[DFT-HSE06] a Si dangling bond (backed by two C and one N) near the interface of nitrided SiO2 on 4H-SiC(11-20), 0.6 Å into the 4H-SiC from interface 1, total charge 0, reaction: Si-H + HCl → Si-Cl + H2 (remark: one path at one site in one model; not checked against measurements): reactant-state energy measured from the neutral passivated site and a gas-phase HCl molecule at infinite separation = 1.60 eV, transition-state energy ETS referenced to the isolated neutral passivated dangling bond and HCl(g) = 2.30 eV, final-state energy relative to the isolated neutral passivated site and gas-phase HCl = 0.62 eV, reaction energy from isolated reactants to isolated products = -0.38 eV